We ran r2SCAN with HSE06 band edges on Pd on Zr's site in HfZrO4 in Cmmm (remark: a charge may not be stable) and found that its ZPL of the conduction-band-to-defect transition (initial charge state -1) is 2.68 eV, its relaxation energy E_rel (electron capture, initial charge -1) is 1.22 eV, its avg. phonon energy (e⁻ capture at q = -1) is 71 meV, its Huang–Rhys factor (lower bound) for electron capture in the -1 charge state is 17.1, its classical NMP barrier (e⁻ capture, initial charge state -1) is 0.44 eV and its emission FWHM at 300 K for electron capture in charge state -1 is 0.74 eV.
We ran r2SCAN on interstitial Cr in Si2N2O in Cmc21 (in the lowest form on its migration path) (remark: the supercell may bias an open shell's anisotropy; not checked against measurements) and found that its lowest principal elastic dipole moment at charge +1 and EF = Ev (positive sign: defect expands the lattice) is -3.0 eV, its elastic dipole tensor, middle principal component, q = +1, EF at VBM, positive if the defect expands the lattice is -2.3 eV and its most positive principal value of the elastic dipole tensor for charge state +1, Fermi level pinned at the VBM (positive for an expansive defect) is -1.1 eV.
When CpHf(N(CH3)2)3 on Hf/N-terminated HfN(100) is calculated with optB88-vdW//rev-vdW-DF2 (remark: the same calculation in rev-vdW-DF2 missed its lab check; some starts fell apart, so it may be short-lived), the formation energy referenced to the free CpHf(N(CH3)2)3 molecule is -2.65 eV and the formation energy ΔEf with respect to solid hafnium and gaseous CH4, NH3 and H2 is 6.11 eV.
When a Zn atom (bonded to 3 O; to 4 O without the defect; 3.85 Å from the defect) at an O vacancy (charge +2; the missing O was bonded to 2 In and 2 Zn; nearest metals Zn at 2.3 Å, In at 2.4 Å, In at 2.4 Å, Zn at 2.7 Å and In at 3.8 Å) in amorphous indium zinc oxide with an atomic In:Zn ratio of 5:1 is calculated with r2SCAN (remark: not checked against measurements; a learned potential made the glass; without the cell's charged background, about 0.2 eV higher per unit of positive charge; with the core hole its sign may differ), the initial-state contribution to the Zn 1s binding energy shift from the average over Zn atoms in the defect-free film is 0.72 eV and the change in the atom's initial-state Zn 1s binding energy on introducing the defect is 0.70 eV.
When F-saturated Si(111) (one F bonded to each top Si atom) after 1.7 F per nm² has been adsorbed (A = 1.15 nm² per surface cell) is calculated with RPBE//r2SCAN+rVV10 (remark: a rebuilt layer, which a real surface needn't reach; r2SCAN+rVV10 missed its lab check on level shifts), the vacuum level offset between the modified and unmodified surfaces (modified minus unmodified), referenced to the bulk-like region of the slab is -0.02 eV.
We ran r2SCAN with semicore states on an O atom (bonded to 2 In, 1 Ga and 1 Zn at 1.93 to 2.20 Å) in amorphous phase of In-Ga-Zn-O with 1:3:2 cation stoichiometry (defect-free, melt-quenched sample 8) (remark: such values missed their lab check; a learned potential made the glass) and found that its NQCC C_Q for ¹⁷O is 2.62 MHz.
When the nearest metal to an H on metal at an O vacancy holding one H (charge -1; with two electrons trapped on metals) in amorphous gallium zinc oxide with an atomic Ga:Zn ratio of 1:2 is calculated with r2SCAN ΔSCF (remark: not checked against measurements; a learned potential made the glass; without the cell's charged background, about 0.2 eV higher per unit of positive charge; some sites may ionize in a larger cell; some sites include a lasting rearrangement of the glass; most sites are probably less stable than at charge +1), the Ga 2p core-level shift (CLS) averaged over 10 Ga sites and referenced to the mean Ga binding energy in the defect-free film is -0.09 eV, the lowest Ga 2p binding energy shift among 10 Ga sites with respect to the Ga average in the defect-free film is -0.60 eV, the shift in Ga 2p core-electron binding energy (ΔCEBE) from the Ga average of the film without defects, maximum of 10 gallium sites is 0.67 eV, the Zn 2p core-level shift (CLS) averaged over 13 Zn sites and referenced to the mean Zn binding energy in the defect-free film is -0.03 eV, the lowest Zn 2p binding energy shift among 13 Zn sites with respect to the Zn average in the defect-free film is -0.27 eV and the shift in Zn 2p core-electron binding energy (ΔCEBE) from the Zn average of the film without defects, maximum of 13 zinc sites is 0.28 eV.
We ran r2SCAN+rVV10//rev-vdW-DF2 on atomic O on O-precovered Rh(211) (5.6 O/nm²) (lateral cell area: 1.78 nm²) (remark: the same calculation in rev-vdW-DF2 missed its lab check on clean surfaces; the layer rearranges into a higher form than its reference, and a lower one may exist; the slab's lower magnetic state isn't used; the clean surface's cell may differ in width) and found that its change in E_ads with respect to the pristine surface (positive = less strongly bound) is 0.69 eV.
When an Ga-for-Sn substitution with an adjacent S vacancy in isolated monolayer 1T-SnS2 is calculated with HSE06 (remark: not checked against measurements), the formation energy when neutral (from solid Ga, α-Sn and α-S) is 1.21 eV.
When the reaction I(g) → I(surface) on Si–Co–Si-terminated CoSi2(111) dosed from the pristine state to 8.2 adsorbed I per nm² (A = 1.10 nm² per surface cell) is calculated with rev-vdW-DF2//r2SCAN+rVV10 (remark: not checked against measurements), the avg. reaction energy, zero to current coverage is -2.31 eV.
We ran one-shot HSE06 on r2SCAN+rVV10 orbitals and geometries on a freestanding HfO2 membrane with (010) faces and 6 cation layers, derived from the polar oIII polymorph (Pca2_1) (polar axis c, 2×1 cell, bare, doped with 1 La for Hf and 1 interstitial H per 53 Å² cell, dopants in the outermost cation layer at the face with the higher vacuum level before doping) (remark: the same calculation in r2SCAN+rVV10 missed its lab check) and found that its segregation energy E_seg relative to the centre of the film (negative if favourable) is -2.052 eV per La.
We ran rev-vdW-DF2 on the band of the Si-O stretch of OH bonded to Hf and Si (mixed with the torsion of OH bonded to Si; 2 modes per cell) at the reacting site before the step Hf-O-H* + SiH(NMe2)3 → Hf-O-SiH(NMe2)2* + HNMe2 (earlier: HfCl4 binds at O-H and loses Cl as HCl, then H2O replaces the grafted group's Cl with OH, releasing HCl (three times)) on SiO2(101) (α-cristobalite, 4.9 single silanols/nm²) (A_cell = 1.6 nm²) (remark: such values missed their lab check in r2SCAN+rVV10) and found that its harmonic vibrational frequency (intensity-weighted average) is 821 cm⁻¹.
We ran r2SCAN+rVV10//rev-vdW-DF2 on the reaction of 1,3-cyclohexadiene (chd*) to cyclo[CH2CHCHCHCHCH]* + H* on C2H5-covered Ru(0001) with 4.9 C2H5 per nm² (1.02 nm² cell, chd: 1,3-cyclohexadiene) (remark: the same calculation in rev-vdW-DF2 missed its lab check on clean surfaces' barriers; the layer has a lower arrangement that the search missed; the layer rearranges into a higher form than its reference, and a lower one may exist; the search may have missed a lower arrangement of the layer; any barrier to entering the layer is left out) and found that its ETS relative to the gas-phase reactant is -0.87 eV.
We ran r2SCAN+rVV10 on one triplet O2 molecule in MgAl2O4 in the amorphous state (at one cell's bottleneck, in a ring of 5 Al and 5 O atoms, centred 1.21 Å from the nearest atom of the undisturbed glass, closest contact O to Al 2.15 Å, at the transition state) (remark: a learned potential made the glass; bonds of the glass change; the search can miss sites where the gas takes an electron or reacts; for the intact gas, which may also react with the glass; the gas is partly an ion, which semilocal DFT favours; a lower path may be missing) and found that its net charge of the molecule from Bader analysis is -0.39 e, its fraction of the gas-phase spin moment remaining localized on the molecule is 0.83, its bond length of the molecule is 1.279 Å, its max. glass-atom displacement is 1.35 Å, its host strain energy is 1.87 eV and its residual strain energy after gas removal is 1.25 eV.
When a Cl atom (bonded to 3 Y of the surface) of reacted HfCl4 (split into Cl3Hf (on O and Y) and Cl (on Y)) on hydroxylated bixbyite Y2O3(111) substrate with 3.1 × 10¹⁴ bridging OH groups/cm² (coverage 0.52 × 10¹⁴ cm⁻²) is calculated with r2SCAN ΔSCF on r2SCAN+rVV10 geometries (remark: its lab check passed, but had no case like this; other products may be lower), the Cl 2p3/2 binding energy (referenced to the vacuum level of the adsorbate-free surface, calibrated to one measured line) is 202.03 eV.
We ran r2SCAN+rVV10 on one C atom on free-standing monolayer h-BN with a four-atom hole (one N and its three neighbours) whose 6 rim atoms each carry one H (at a site where it displaces an atom of the sheet) (remark: bonds of the sheet break open) and found that its distance along the surface normal from the sheet mid-plane is 1.10 Å, its distance to the centre of the defect measured parallel to the sheet is 2.86 Å, its shortest guest–sheet C–H distance is 1.11 Å, its shortest guest–sheet C–N distance is 1.27 Å and its shortest guest–sheet C–B distance is 1.58 Å.
We ran r2SCAN+rVV10 on the CO2 adsorption complex on clean Cu(100) (adsorbed as the whole molecule, 0.99 per square nanometre) and found that its deformation energy of the substrate is 0.00 eV, its adsorbate distortion energy is 0.00 eV, its interaction energy between the distorted adsorbate and distorted surface is -0.23 eV, its nonlocal dispersion component of E_ads is -0.14 eV, its ΔZPVE upon adsorption is 0.00 eV and its harmonic wavenumber of the highest-frequency adsorbate mode is 2385 cm⁻¹.
We ran HSE06 on copper on the magnesium site in tetragonal MgZnSe2 in P-4m2 (atomically ordered alloy) (remark: this method missed its lab check) and found that its lowest thermodynamically stable charge state is -1 e.
When a Si atom (in SiH3; bonded to 3 H, and to As of the surface) of the adsorbed product of the step SiH3(NiPr2) → SiH3* + NiPr2* on bare (110) face of GaAs (coverage 0.74 × 10¹⁴ cm⁻²) is calculated with r2SCAN+rVV10 (remark: the product may have lower forms), the smallest bond length d(Si–H) is 1.48 Å, the largest bond length d(Si–H) is 1.49 Å, the Si(adsorbate)-As(surface) bond distance is 2.35 Å and the height z (z = 0 at the top heavy atom of the adsorbate-free surface) is 1.3 Å.
We ran HSE06 on W on Si's site near the interface of SiO2 on Si(001) (model 3) (1.4 Å from interface 2 in a-SiO2, coordinated by 4 O) (remark: one site in one model) and found that its integrated spin density in charge state 0 is 0.00 Bohr magnetons, its distance from the W atom to its nearest bonded neighbor, O, in the 0 charge state is 1.849 Å and its atomic charge of W in the intrinsic atomic orbital basis, charge state 0 is 1.40 e.
When Al_In near the a-Al2O3/a-In3GaZn2O8 interface (0.1 Å into the amorphous Al2O3 from interface 1, at a site bonded to 5 O, Fermi level at the VBM of amorphous In3GaZn2O8, against fcc Al and tetragonal In) is calculated with HISS (remark: one site in one model; a hybrid's energy for a metal is a doubtful reference; not checked against measurements), the formation energy (q = +2) is -6.65 eV, the formation energy (q = +1) is -4.83 eV and the formation energy (q = 0) is -3.63 eV.
We ran r2SCAN+rVV10 on MoF6 on hydroxylated wurtzite ZnO(0001) (5.6 bridging OH/nm²) (adsorbed as the whole molecule, 0.92 per square nanometre) (remark: partly dissociated, with a bond stretched by over 18%; the slab has an unscreened polarization field; a bond of the surface opens) and found that its Q_Bader(adsorbate), net is -0.89 e and its adsorbate-induced shift of the vacuum level is 2.51 eV.
When Cl trapped at a vacancy of C in WC in P-6m2 (Cl next to 6 W and 8 C) is calculated with r2SCAN, the net Bader charge of chlorine is -0.88 e and the QTAIM atomic basin volume of Cl is 12.0 Å3.
We ran RPBE on rescaled r2SCAN geometries on the V_C–O complex in trigonal ditantalum carbide in P-3m1 (O adjacent to 6 Ta) (remark: not checked against measurements) and found that its vacancy trapping energy of interstitial oxygen neglecting zero-point energy (positive when trapping is favorable) is 2.37 eV and its Eb(O–vacancy) for interstitial O (positive = bound, incl. r²SCAN ZPE) is 2.42 eV.
We ran HSE06-D3(BJ)//r2SCAN+rVV10 on the reaction O-H* + Sn(NMe2)4 → O-Sn(NMe2)3* + HNMe2 (first ligand exchange) on hydroxylated m-ZrO2(-111) surface bearing 2.3 terminal and 2.3 bridging OH plus 2.3 H2O per nm² (lateral cell area of 1.33 nm²) (remark: r2SCAN+rVV10 missed its lab check on barriers; a barrierless path may exist; a lower path may exist) and found that its transition-state energy relative to the adsorbed state is 0.11 eV, its transition-state energy relative to the separated reactants is -1.34 eV and its activation energy of the reverse reaction starting from the adsorbed products is 0.10 eV.
When niobium on the lead site in rhombohedral lead zirconate titanate 50/50 in R3m (at the 3a Wyckoff position with 9 O nearest neighbours, average distance 2.77 Å) is calculated with HSE06, the lowest thermodynamically stable charge state is -1 e.
We ran r2SCAN+rVV10 on Zr(NMe2)4 adsorbed on GaN(0001), with OH on three in four of the top Ga atoms and H2O on the rest (adsorbed as the whole molecule, 0.95 per square nanometre) (remark: the slab has an unscreened polarization field; the surface is metastable, as it has a lower form; at best metastable, as a reacted form is lower in r2SCAN+rVV10) and found that its shortest Zr-O bond length between adsorbate and surface is 2.35 Å, its shortest hydrogen bond donated by surface O-H groups, H···N distance is 1.71 Å, its largest Δr(Zr–N) upon adsorption is 0.089 Å, its largest Δr(C–N) upon adsorption is 0.020 Å and its largest Δr(C–H) upon adsorption is -0.011 Å.
We ran r2SCAN ΔSCF on r2SCAN+rVV10 geometries on a Cl atom (in Cl2Hf; bonded to Hf, and to Ta of the surface; one of 2 alike) of reacted HfCl4 (split into Cl2Hf (on Ta) and 2 × Cl (on Ta)) on bare θ-TaN(0001), ending in Ta (coverage 1.12 per nm²) (remark: not checked against measurements; the surface is metastable, as it has a lower form; other products may be lower) and found that its Cl 2p3/2 BE shift (after adding the work function of the surface without adsorbates, reference: Cl attached to Hf in HfCl4 vapor) is -1.92 eV, its Cl 2p3/2 BE shift, initial-state part (adsorbate-free surface WF added, reference: Cl bonded to Hf in gas-phase HfCl4) is 0.59 eV and its Cl 2p3/2 BE shift due to final-state effects, referenced to Cl bound to Hf in HfCl4 vapor (WF of the adsorbate-free surface added to the BE) is -2.51 eV.
When the reaction ScI* + H* → Sc* + HI* on Sc/Si-terminated ScSi(010) (axes c < a < b) is calculated with rev-vdW-DF2 (remark: this method puts whole depositions too far uphill), the reaction energy at infinite separation of the adsorbed species is 2.77 eV.
When a surface Hf atom (bonded to 5 O and N, and to F of the adsorbate; 1.1 Å below the adsorbate-free surface's top heavy atom; Hf-O 2.02 to 2.31 Å, Hf-N 2.23 Å, Hf-adsorbate F 2.01 Å) beside reacted ClF3 (split into ClF (with no bond to the surface) and 2 × F (on Hf)) on aminated m-HfO2(001) with 3.8 bridging NH2/nm² and 3.8 bridging OH/nm² (coverage 0.95 × 10¹⁴ cm⁻²) is calculated with r2SCAN ΔSCF on r2SCAN+rVV10 geometries (remark: its lab check passed, but had no case like this; the surface is metastable, as it has a lower form; its calibration, in a metal, may not carry over; other products may be lower; less sure for a transition metal in a compound), the Hf 4f7/2 binding energy (referenced to the vacuum level of the adsorbate-free surface, calibrated to one measured line) is 20.68 eV.
When the surface reaction SiF3N(CH3)2* → N(CH3)2* + SiF3* on tetragonal MoSi2(110) (Mo/Si termination) is calculated with optB88-vdW//rev-vdW-DF2 (remark: not checked against measurements), the reaction energy at infinite separation of the adsorbed species is -0.47 eV.
We ran r2SCAN with semicore states on an In atom (bonded to 5 O at 2.06 to 2.28 Å) in amorphous phase of In-Ga-Zn-O with 2:1:3 cation stoichiometry (defect-free, melt-quenched sample 5) (remark: such values missed their lab check, which had only other elements; a learned potential made the glass) and found that its ¹¹⁵In quadrupole coupling C_Q (eQV_zz/h) is -202 MHz.